Computed values

formula, system, measured, theory, ionization potential [eV]
HfSSe, sheet, -, DFT (PBEsol), 5.73
rock-salt MgO(001), 12.6-Å-thick slab, MgO (Fm-3m): ionisation energy = 6.7 eV (MIES), HSE06 hybrid DFT, 6.36